First-principles data

MgO, Al-Ti pair ($\mathrm{Al_{Mg}}$–$\mathrm{Ti_{Mg}}$), charge +1, spin 1, about C2v symmetry, nucleus: Mg with 6 O at 2.09 to 2.30 Å, 2.98 Å from the atom with the most spin, mean of 2 alike; HSE06 (remark: the isotropic part lacks core polarization); principal ²⁵Mg hyperfine value (smallest in size) -0.08 MHz; principal ²⁵Mg hyperfine value (middle in size) 0.54 MHz; principal ²⁵Mg hyperfine value (largest in size) 0.55 MHz